harmonic transition-state theory on optB88-vdW//rev-vdW-DF2 run on reaction HfHCpCl2* → HfHCl2* + (Cp)* on Hf/N-terminated HfN(100) (remark: the same calculation in rev-vdW-DF2 missed its lab check on barriers; DFT didn't follow the whole path) finished: log10 of the rate constant of the forward reaction in s⁻¹ at 200 °C = -0.9, log10 of the rate constant of the forward reaction in s⁻¹ at 300 °C = 1.6, log10 of the rate constant of the forward reaction in s⁻¹ at 400 °C = 3.3, base-10 logarithm of the per-site reverse rate constant in s⁻¹ at 300 °C and unit coverages = 5.9
harmonic transition-state theory on rev-vdW-DF2 run on the reaction HCOOH* → CHOH* + O* on Ru(10-15) precovered with 1.2 chd per nm², 1.69 nm² cell, chd: 1,3-cyclohexadiene (remark: this method missed its lab check on clean surfaces' barriers) finished: log10 of the rate constant of the forward reaction in s⁻¹ at 200 °C = 6.0, log10 of the rate constant of the forward reaction in s⁻¹ at 300 °C = 7.1, log10 of the rate constant of the forward reaction in s⁻¹ at 400 °C = 8.0, base-10 logarithm of the per-site reverse rate constant in s⁻¹ at 300 °C and unit coverages = -1.0
harmonic transition-state theory on rev-vdW-DF2 run on Rh(acac)3* ⟶ Rh(CH₃C(O)CHC(CH₂)O)(acac)2* + H* over Rh(211) at an acac precoverage of 1.1 nm⁻², 1.78 nm² cell, acac: acetylacetonate (remark: this method missed its lab check on clean surfaces' barriers; the barrier may be too high, as the path starts above the reactants' lowest state; may be too fast, as any rise to the separated fragments isn't counted) finished: log10 of the rate constant of the forward reaction in s⁻¹ at 200 °C = 5.6, log10 of the rate constant of the forward reaction in s⁻¹ at 300 °C = 6.6, log10 of the rate constant of the forward reaction in s⁻¹ at 400 °C = 7.4
harmonic transition-state theory on optB88-vdW//rev-vdW-DF2 run on Ti(CH₃)Cl₃(ads) → Ti(CH₂)Cl₃(ads) + H(ads) on C54-TiSi₂(131) (Si/Ti termination, a < b < c) (remark: the same calculation in rev-vdW-DF2 missed its lab check on barriers; a lower path, on which other bonds change too, may exist; it probably has a faster way to split) finished: log10 of the rate constant of the forward reaction in s⁻¹ at 200 °C = 0.8, log10 of the rate constant of the forward reaction in s⁻¹ at 300 °C = 3.0, log10 of the rate constant of the forward reaction in s⁻¹ at 400 °C = 4.5, base-10 logarithm of the per-site reverse rate constant in s⁻¹ at 300 °C and unit coverages = 0.2, log10 of the fraction of gas-phase collisions with the surface that lead to reaction at 300 °C = 0.0
harmonic transition-state theory on r²SCAN+rVV10//rev-vdW-DF2 run on CH₃OH* → CH₃* + OH* on CH₂CHCHCH₂/Mo(110) (CH₂CHCHCH₂ precoverage = 1.8 nm⁻²), slab area 1.12 × 10⁻¹⁴ cm² per cell (remark: the same calculation in rev-vdW-DF2 missed its lab check on clean surfaces' barriers; the layer has a lower arrangement that the search missed) finished: log10 of the rate constant of the forward reaction in s⁻¹ at 200 °C = 4.5, log10 of the rate constant of the forward reaction in s⁻¹ at 300 °C = 6.2, log10 of the rate constant of the forward reaction in s⁻¹ at 400 °C = 7.4, base-10 logarithm of the per-site reverse rate constant in s⁻¹ at 300 °C and unit coverages = -13.4
harmonic transition-state theory on RPBE//rev-vdW-DF2 run on reaction AlH3(N(CH3)3)* → AlH2(N(CH3)3)* + H* on Al-terminated θ-CuAl2(001) precovered with 1.1 hfac per nm², 1.83 nm² cell, hfac: hexafluoroacetylacetonate (remark: may be too fast, as any rise to the separated fragments isn't counted) finished: log10 of the rate constant of the forward reaction in s⁻¹ at 200 °C = 9.3, log10 of the rate constant of the forward reaction in s⁻¹ at 300 °C = 10.0, log10 of the rate constant of the forward reaction in s⁻¹ at 400 °C = 10.5, log10 of the reactive sticking coefficient at 300 °C, neglecting site blocking by the layer = -0.2
harmonic transition-state theory on optB88-vdW//rev-vdW-DF2 run on reaction Ni(iPr-amd)2* → Ni(CH3CH(CH3)NC(CH2)NCH(CH3)CH3)(iPr-amd)* + H* on Ni/Si-terminated NiSi(111) precovered with 2.6 H per nm², 1.54 nm² cell, iPr-amd: N,N'-diisopropylacetamidinate (remark: the same calculation in rev-vdW-DF2 missed its lab check on clean surfaces' barriers; the layer rearranges into a higher form than its reference, and a lower one may exist; the barrier may be far too high, as the path may not begin at the reactant's lowest pose; may be too fast, as any rise to the separated fragments isn't counted) finished: log10 of the rate constant of the forward reaction in s⁻¹ at 200 °C = -4.1, log10 of the rate constant of the forward reaction in s⁻¹ at 300 °C = -1.1, log10 of the rate constant of the forward reaction in s⁻¹ at 400 °C = 0.9
harmonic transition-state theory on RPBE//rev-vdW-DF2 run on the reaction CoCl2* → CoCl* + Cl* on Co/Si-terminated CoSi(100) precovered with 13.7 Si per nm², 1.17 nm² cell (remark: it may split as it lands; the saddle has no imaginary mode on a rigid slab) finished: log10 of the rate constant of the forward reaction in s⁻¹ at 200 °C = 12.9, log10 of the rate constant of the forward reaction in s⁻¹ at 300 °C = 12.9, log10 of the rate constant of the forward reaction in s⁻¹ at 400 °C = 12.8
harmonic transition-state theory on RPBE//rev-vdW-DF2 run on reaction Cu(CF3C(O)CC(CF3)O)(vtms)* → Cu(vtms)* + CF3C(O)CC(CF3)O* on Al/Cu-terminated η2-CuAl(001) (axes b < c < a), vtms: vinyltrimethylsilane, SiC5H12 finished: log10 of the rate constant of the forward reaction in s⁻¹ at 200 °C = 11.0, log10 of the rate constant of the forward reaction in s⁻¹ at 300 °C = 11.3, log10 of the rate constant of the forward reaction in s⁻¹ at 400 °C = 11.5, base-10 logarithm of the per-site reverse rate constant in s⁻¹ at 300 °C and unit coverages = 3.8
harmonic transition-state theory on rev-vdW-DF2 run on CH₂N* → HCN* + H* on the Al-terminated NiAl(100) surface (remark: this method missed its lab check on barriers; the barrier may be too low, as DFT didn't follow the whole path) finished: log10 of the rate constant of the forward reaction in s⁻¹ at 200 °C = 7.3, log10 of the rate constant of the forward reaction in s⁻¹ at 300 °C = 8.3, log10 of the rate constant of the forward reaction in s⁻¹ at 400 °C = 9.1, base-10 logarithm of the per-site reverse rate constant in s⁻¹ at 300 °C and unit coverages = 5.3
harmonic transition-state theory on rev-vdW-DF2 run on AlHF* → AlH* + F* on Al/Ru-terminated RuAl(110) (remark: this method missed its lab check on barriers) finished: log10 of the rate constant of the forward reaction in s⁻¹ at 200 °C = -1.4, log10 of the rate constant of the forward reaction in s⁻¹ at 300 °C = 1.0, log10 of the rate constant of the forward reaction in s⁻¹ at 400 °C = 2.8, base-10 logarithm of the per-site reverse rate constant in s⁻¹ at 300 °C and unit coverages = 12.7
harmonic transition-state theory on rev-vdW-DF2 run on Si₃H₈(a) → SiH₃SiH₂SiH₂(a) + H(a) on Si-terminated Mo₃Si(110) predosed to a coverage of 5.9 I atoms/nm², slab area 1.35 × 10⁻¹⁴ cm² per cell (remark: this method missed its lab check on clean surfaces' barriers; it may split as it lands; the barrier may be far too high, as the top wasn't joined to the reactant; getting through the layer probably has a higher barrier; no saddle, as the path falls straight to the products) finished: log10 of the rate constant of the forward reaction in s⁻¹ at 200 °C = 2.5, log10 of the rate constant of the forward reaction in s⁻¹ at 300 °C = 4.0, log10 of the rate constant of the forward reaction in s⁻¹ at 400 °C = 5.1